Within r²SCAN, Ti₂PbBaO₆ (#25) is found to have a calculated density of 6.922 g/cc, an average nearest-neighbor distance of 2.045 Å, an a of 3.945 Å, a b lattice parameter of 7.878 Å, a unit cell dimension c of 4.139 Å and an average distance from the Ti site to its 6 nearest neighbors of 2.014 Å.
Sb₄N₆Se (#58) (at 2 GPa) was studied in r²SCAN, where its calculated density equals 6.406 g/cc, its average nearest-neighbor distance equals 2.098 Å, its shortest Se nearest-neighbour distance equals 2.851 Å, its maximum first-shell Se–neighbour separation r_max equals 2.851 Å and its volumetric strain equals -27.68 %.
Co3Zn2Ga (P-3m1) was studied in r²SCAN, where its calculated density equals 9.129 g/cc, its average nearest-neighbor distance equals 2.447 Å, its a equals 4.014 Å, its unit cell dimension c equals 4.919 Å and its average distance from the Ga site to its 8 nearest neighbors equals 2.451 Å.
Within r2SCAN+rVV10, Sn₃Se₂Te₄ (#187) is found to have a calculated density of 6.275 g/cc, an average nearest-neighbor distance of 2.909 Å, an a of 4.084 Å, a unit cell dimension c of 18.77 Å and an average distance from the Sn site to its 6 nearest neighbors of 3.002 Å.
Ir₂RhSc₃Ge₃ (#38) was studied in r²SCAN, where its calculated density equals 9.420 g/cc, its average nearest-neighbor distance equals 2.613 Å, its a equals 3.865 Å, its b lattice parameter equals 11.52 Å, its unit cell dimension c equals 6.650 Å and its average distance from the Ir site to its 12 nearest neighbors equals 2.843 Å.
Within HSE, PbSnTe2 (Pmmm) is found to have a calculated density of 7.238 g/cc, an average nearest-neighbor distance of 3.195 Å, an a of 4.548 Å, a b lattice parameter of 6.433 Å and a unit cell dimension c of 13.67 Å.
CrCa₂As₃ (#2) was studied in GGA-PBEsol, where its calculated density equals 4.590 g/cc, its average nearest-neighbor distance equals 2.501 Å, its a equals 6.084 Å, its b lattice parameter equals 6.148 Å, its unit cell dimension c equals 7.923 Å and its first-shell ⟨d⟩ at the As site equals 2.296 Å.
Within r²SCAN, RhNaCl₆ (#148) is found to have a calculated density of 3.045 g/cc, an average nearest-neighbor distance of 2.366 Å, an a of 6.250 Å and a first-shell ⟨d⟩ at the Cl site of 2.306 Å.
Within GGA-PBEsol, LiBGeS₄ (#82) is found to have a calculated density of 2.773 g/cc, an average nearest-neighbor distance of 2.036 Å, an a of 5.531 Å, a unit cell dimension c of 8.558 Å and an average distance from the Li site to its 4 nearest neighbors of 2.412 Å.
As8SeS5 (C2/m) was studied in r2SCAN+D3(BJ), where its calculated density equals 4.620 g/cc, its average nearest-neighbor distance equals 2.515 Å, its a equals 26.41 Å, its b lattice parameter equals 3.638 Å, its unit cell dimension c equals 6.293 Å and its β angle of the conventional unit cell equals 94.45 degrees.
Ru4Ga (I4/m) was studied in GGA-PBEsol, where its calculated density equals 11.66 g/cc, its average nearest-neighbor distance equals 2.631 Å, its a equals 5.992 Å, its unit cell dimension c equals 3.762 Å and its average distance from the Ru site to its 12 nearest neighbors equals 2.671 Å.
Within r²SCAN, A15 RhCr₃ ((001)-plane biaxial strain: +1%) is found to have a calculated density of 8.760 g/cc, an average nearest-neighbor distance of 2.356 Å, a shortest Rh nearest-neighbour distance of 2.565 Å, a maximum first-shell Rh–neighbour separation r_max of 2.587 Å and a (001) out-of-plane strain of -0.706 %.
Within r²SCAN, Al₃CrCd₂O₈ (#166) is found to have a calculated density of 5.365 g/cc, an average nearest-neighbor distance of 1.964 Å, an a of 5.911 Å, a unit cell dimension c of 14.91 Å and an average distance from the Cd site to its 4 nearest neighbors of 2.125 Å.
Cs₄Li₂PBi (#38) was studied in HSE, where its calculated density equals 4.011 g/cc, its average nearest-neighbor distance equals 3.101 Å, its a equals 6.691 Å, its b lattice parameter equals 11.55 Å, its unit cell dimension c equals 8.418 Å and its first-shell ⟨d⟩ at the Li site equals 2.373 Å.
Within r²SCAN, TaV₅ (#189) is found to have a calculated density of 8.322 g/cc, an average nearest-neighbor distance of 2.622 Å, an a of 4.614 Å, a unit cell dimension c of 4.715 Å and an average distance from the V site to its 12 nearest neighbors of 2.735 Å.
LiNCO (Cmcm) was studied in r2SCAN+D3(BJ), where its calculated density equals 2.021 g/cc, its average nearest-neighbor distance equals 1.408 Å, its a equals 3.151 Å, its b lattice parameter equals 9.716 Å, its unit cell dimension c equals 5.256 Å and its average distance from the Li site to its 2 nearest neighbors equals 2.047 Å.
Mg₈RhU₂ (#123) was studied in GGA-PBEsol, where its calculated density equals 5.108 g/cc, its average nearest-neighbor distance equals 2.963 Å, its a equals 4.523 Å, its unit cell dimension c equals 12.29 Å and its first-shell ⟨d⟩ at the Mg site equals 3.174 Å.
Mg₄PbP₂Bi₂ (#123) was studied in r²SCAN, where its calculated density equals 5.241 g/cc, its average nearest-neighbor distance equals 2.699 Å, its a equals 4.592 Å, its unit cell dimension c equals 11.78 Å and its first-shell ⟨d⟩ at the Bi site equals 3.071 Å.
Within r²SCAN, TiNa₂In₃O₆ (#12) is found to have a calculated density of 4.887 g/cc, an average nearest-neighbor distance of 2.079 Å, an a of 12.53 Å, a b lattice parameter of 9.999 Å, a unit cell dimension c of 5.837 Å and a β angle of the conventional unit cell of 96.92 degrees.
Within r²SCAN, HgLiRbKF₆ (#129) is found to have a calculated density of 5.020 g/cc, an average nearest-neighbor distance of 2.210 Å, an a of 5.938 Å and a unit cell dimension c of 8.369 Å.
Pt₂MnHf (#123) was studied in GGA-PBEsol, where its calculated density equals 16.96 g/cc, its average nearest-neighbor distance equals 2.778 Å, its a equals 3.956 Å, its unit cell dimension c equals 3.902 Å and its average distance from the Hf site to its 12 nearest neighbors equals 2.785 Å.
CuBiO2 (Pma2) (at 10 GPa) was studied in rev-vdW-DF2, where its calculated density equals 9.755 g/cc, its average nearest-neighbor distance equals 2.178 Å, its shortest Bi nearest-neighbour distance equals 2.155 Å, its maximum first-shell Bi–neighbour separation r_max equals 2.279 Å and its volumetric strain equals -22.21 %.
Within r²SCAN, MoRu₂TiN₄ (#156) is found to have a calculated density of 8.233 g/cc, an average nearest-neighbor distance of 2.041 Å, an a of 2.906 Å, a unit cell dimension c of 11.08 Å and an average distance from the Ti site to its 6 nearest neighbors of 2.133 Å.
ZrPt2In (P42/mmc) was studied in r²SCAN, where its calculated density equals 13.41 g/cc and its average nearest-neighbor distance equals 2.842 Å.
Within r²SCAN, Ni₃Ir₃Ge₂Si₂ (#8) is found to have a calculated density of 11.36 g/cc, an average nearest-neighbor distance of 2.376 Å, an a of 12.26 Å, a b lattice parameter of 3.870 Å, a unit cell dimension c of 7.056 Å and a β angle of the conventional unit cell of 123.6 degrees.
Within r²SCAN, ordered Ga₀.₅Al₀.₅N (#25) is found to have a calculated density of 4.745 g/cc, an average nearest-neighbor distance of 1.910 Å, an a of 3.140 Å, a b lattice parameter of 3.140 Å, a unit cell dimension c of 13.28 Å and an average distance from the N site to its 4 nearest neighbors of 1.921 Å.
Within r²SCAN, TaAl (Pm-3m) is found to have a calculated density of 10.46 g/cc, an average nearest-neighbor distance of 2.778 Å, an a of 3.208 Å and an average distance from the Al site to its 8 nearest neighbors of 2.778 Å.
Cd₅MnZrHf₅ (#44) was studied in r²SCAN, where its calculated density equals 10.99 g/cc, its average nearest-neighbor distance equals 2.834 Å, its a equals 4.823 Å, its b lattice parameter equals 14.36 Å, its unit cell dimension c equals 6.982 Å and its average distance from the Cd site to its 14 nearest neighbors equals 3.189 Å.
Co2Ag2Ni (I4mm) was studied in GGA-PBEsol, where its calculated density equals 10.06 g/cc, its average nearest-neighbor distance equals 2.507 Å, its a equals 2.678 Å, its unit cell dimension c equals 18.05 Å and its average distance from the Ni site to its 13 nearest neighbors equals 2.625 Å.
Within r²SCAN, CuSrO₆I (#162) is found to have a calculated density of 4.840 g/cc, an average nearest-neighbor distance of 2.039 Å, an a of 5.334 Å and a unit cell dimension c of 10.41 Å.
Within r²SCAN, ordered Ga₀.₈Al₀.₂Sb₀.₄As₀.₆ (#44) is found to have a calculated density of 5.100 g/cc, an average nearest-neighbor distance of 2.525 Å, an a of 4.151 Å, a b lattice parameter of 4.154 Å, a unit cell dimension c of 29.23 Å and an average distance from the Sb site to its 4 nearest neighbors of 2.616 Å.
LiCoBa₂N (#123) was studied in r²SCAN, where its calculated density equals 4.852 g/cc, its average nearest-neighbor distance equals 2.563 Å, its a equals 5.856 Å, its unit cell dimension c equals 3.537 Å and its average distance from the Li site to its 10 nearest neighbors equals 3.444 Å.